| Formula | Space group | Method | Remark | Highest zone-center phonon [cm⁻¹] |
|---|---|---|---|---|
| Bi4PSc5 | Immm | PET-OMat-S (machine-learned potential) | without LO-TO splitting | 275 |
| B3Ga2InN6 | P-62m | PET-OMat-S+D3(BJ) (machine-learned potential) | without LO-TO splitting | 1167 |